Simulation summary

When the reaction O-H* + HfCp(NMe2)3 → O-Hf(C5H5)(NMe2)2* + HNMe2 (HfCp(NMe2)3 = (cyclopentadienyl)tris(dimethylamido)hafnium) at a full inhibitor layer of butyl(dimethylamino)dimethylsilane (bound by SiMe2(nBu)(NMe2) + H* → SiC6H15* + C2H7N; 2.5 per nm²) on amorphous HfO₂ surface with an OH density of 6.7 nm⁻² (1.19 nm² of surface per supercell) is calculated with rev-vdW-DF2//r2SCAN+rVV10 (remark: not checked against measurements; from a constrained structure, not a true saddle; one patch of a glass that a learned potential made), the apparent barrier (transition state vs. separated reactants) is 5.84 eV, the surface reaction barrier starting from the adsorbed state is 6.54 eV and the change in transition-state energy due to the inhibitor (inhibited − uninhibited, most favorable site on each) is 7.25 eV.

When the reaction [C4H4N]* + HfCp(NMe2)3 → NMe2* + [C4H4N]Hf(C5H5)(NMe2)2* (HfCp(NMe2)3 = (cyclopentadienyl)tris(dimethylamido)hafnium) at a full inhibitor layer of pyrrole (bound by pyrrole → C4H4N* + ½ H2; 4.0 per nm²), less one molecule per cell, on Cu (111), bare (1.48 nm² of surface per supercell) is calculated with optB88-vdW//r2SCAN+rVV10 (remark: not checked against measurements; from a constrained structure, not a true saddle), the apparent barrier (transition state vs. separated reactants) is -0.44 eV and the surface reaction barrier starting from the adsorbed state is 0.86 eV.

When the reaction Si-O + HF → Si-F + H-O of one molecule with one Si-O bond in glassy SiO_x at x = 1.75 (Si₄₀O₇₀ structural model) (attack on Si bonded to 4 O, cleaving one 1.63 Å bond to O that bridges 2 Si at 139°, site chosen for low product energy) is calculated with rev-vdW-DF2 on r2SCAN+rVV10 geometries (remark: barely checked against measurements; the glass is a bond-switching model; probably about 0.2 eV too low, to judge by coupled cluster on molecules), the E(TS) − E(free molecule) − E(empty glass) is 0.81 eV and the barrier to reaction from the molecule's energetically most favourable state beside the bond is 1.21 eV.

When the reaction [C5H7O2]* + Mo(MeCp)(CO)2(NO) → [C5H7O2]Mo(MeCp)(CO)(NO)* + CO (Mo(MeCp)(CO)2(NO) = dicarbonyl(methylcyclopentadienyl)(nitrosyl)molybdenum) at a full inhibitor layer of acetylacetone (enol) (bound by Hacac + OH* → C5H7O2* + H2O; 3.6 per nm²) on amorphous Al₂O₃ surface with an OH density of 7.2 nm⁻² (1.11 nm² of surface per supercell) is calculated with rev-vdW-DF2//r2SCAN+rVV10 (remark: not checked against measurements; an unconfirmed saddle; one patch of a glass that a learned potential made; the slab has a lower form), the apparent barrier (transition state vs. separated reactants) is 1.12 eV and the surface reaction barrier starting from the adsorbed state is 1.66 eV.